When an O atom (bonded to 3 In and 1 Zn; 2.64 Å from the defect) at an O vacancy holding one H (charge +1; as H on metal; the missing O was bonded to 3 In and 1 Ga; nearest metals Ga at 1.8 Å, In at 2.4 Å, In at 2.5 Å, In at 2.5 Å and Ga at 3.6 Å) in a-In–Ga–Zn–O with cation ratio In:Ga:Zn = 2:1:2 is calculated with DFT-r2SCAN (remark: not checked against measurements; a learned potential made the glass; without the cell's charged background, about 0.2 eV higher per unit of positive charge; with the core hole its sign may differ), the initial-state O 1s core-level shift (CLS) from the mean O binding energy in the defect-free film is 0.89 eV and the initial-state chemical shift of the O 1s XPS binding energy from the same atom's defect-free value is 0.38 eV.

We ran PW6B95-D3(BJ)//ωB97X-D3(BJ) on the gas-phase reaction MoOF4 + Si(NH2)(OSiH3)3 → MoO(NHSi(OSiH3)3)F3 + HF (second reactant: a molecular model of an amino group on oxide; surface modeled: silicon oxynitride) (remark: not checked against measurements) and found that its ΔH‡ (298 K, singlet path, vs. separated reactants) is 17.2 kJ mol⁻¹.

We ran r²SCAN+rVV10 on a full inhibitor layer of octylphosphonic acid (bound by OctPO3H2 + OH* → PC8H18O3* + H2O) on a-SiO2 (4.1 OH/nm²) (1.45 nm² cell, 4.1 molecules per nm²) (remark: one patch of a glass that a learned potential made; the slab has a lower form) and found that its slab highest occupied molecular orbital (HOMO) energy, E − E_vac is -6.57 eV and its E_LUMO of the slab relative to E_vac is -1.07 eV.

We ran optB88-vdW on rev-vdW-DF2 geometries on an ordered monolayer of the alkyne C6H10 (R-C≡CH → RCC* + ½ H2, R = butyl) on bare Cu(100) (5.26 molecules per nm², 2 per cell) (remark: not checked against measurements) and found that its energy of reaction per attached molecule starting from the unfunctionalised substrate and the gas (negative if downhill) is -1.31 eV.

We ran optB86b-vdW on r²SCAN geometries on Co_{i} diffusion in V2N (divanadium nitride) in No. 162 (remark: not checked against measurements) and found that its in-plane migration barrier, (001) plane is 1.71 eV, its migration energy for three-dimensional diffusion is 2.10 eV and its formation energy of the highest transition state for Co migration, referenced to bulk Co is 4.88 eV.

When an In atom (with a share of the trapped electrons; neighbours O at 2.09, 2.18, 2.19 and 2.43 Å; nearest metal Zn at 2.64 Å; 1.78 Å from the defect) at an O vacancy holding one H (charge -1; as H on metal; the missing O was bonded to 2 In, 1 Ga and 1 Zn; nearest metals Zn at 1.8 Å, In at 1.8 Å, Zn at 2.5 Å, In at 2.7 Å and In at 3.5 Å) in a-In–Ga–Zn–O with cation ratio In:Ga:Zn = 4:1:1 is calculated with DFT-r2SCAN (remark: a learned potential made the glass; it may ionize in a larger cell; metals trap two of the electrons, and in HSE06 such forms are almost never as stable as charge +1), the change in s-orbital occupation in the atomic sphere relative to the same atom in the defect-free structure is 0.10.

When the N_O defect in a-In-Ga-Zn-O with a cation ratio of In:Ga:Zn = 3:2:1 (charge +1, as N bonded to an O, with O bonded to Ga at 1.87 Å, In at 2.16 Å, and N bonded to Ga at 1.88 Å, Ga at 1.98 Å) is calculated with DFT-r2SCAN (remark: a learned potential made the glass), the O–N bond length is 1.485 Å, the highest harmonic vibrational frequency of the defect atoms (host fixed) is 864 cm^-1, the net Bader charge of that oxygen atom is -0.91 e and the net Bader charge of that nitrogen atom is -0.88 e.

When an adsorbed copper cluster of 3 atoms on single-layer WSe2 (lowest form found, unreacted with the surface) is calculated with rev-vdW-DF2 (remark: the same calculation in r2SCAN+rVV10 missed its lab check), the average adatom–adatom binding energy per atom of the cluster, isolated-adatom reference (positive = attractive) is 0.76 eV, the binding energy of one atom to the rest of the adsorbed cluster, relative to an isolated adatom (positive if bound) is 1.02 eV, the energy per atom relative to the bulk metal is 1.83 eV and the E_bind per atom, free-atom reference (positive = stable) is 1.77 eV.

We ran DFT-r2SCAN on polar orthorhombic Hf0.5Zr0.5O2 whose cation sites are 3.12% La and 3.12% Al, with 1.56% of the O sites vacant to compensate (stress-free, one quasi-random Hf15Zr15LaAlO63 cell, single domain, axis 1 the long one and 3 along the polarization as counted from fluorite) (remark: not checked against measurements) and found that its piezoelectric modulus d33 is -2.4 pm/V, its piezoelectric modulus d31 is -2.8 pm/V, its piezoelectric modulus d32 is -3.0 pm/V, its piezoelectric modulus d15 is -2.9 pm/V, its piezoelectric modulus d24 is 6.2 pm/V and its clamped-film piezoelectric coefficient d33,f along c is -4.09 pm/V.

We ran r²SCAN + Landauer transport on the Σ33 (225)[1-10] symmetric tilt grain boundary in rock-salt TiN (remark: this method missed its lab check on pure metals' clean boundaries) and found that its areal resistance is 1.87 fΩ m², its mean electron reflectivity is 70.1 % and its area-normalized Landauer conductance is 0.3759 ×10¹⁵ S/m².

We ran r²SCAN+rVV10 on antipolar orthorhombic (Pbca) HfO2 with Fe on 6.25% of the cation sites and compensating vacancies on 1.56% of the O sites (stress-free, one quasi-random Hf30Fe2O63 cell) (remark: not checked against measurements) and found that its computed band gap (counting any defect levels) is 2.0 eV.

We ran DD-RSH-CAM on Al in an interstitial position (Al_{i}) in C (carbon) in No. 227 (remark: a lower state may be missing; this method missed its lab check) and found that its highest stable defect charge state is 3 e and its lowest charge state that is stable is -2 e.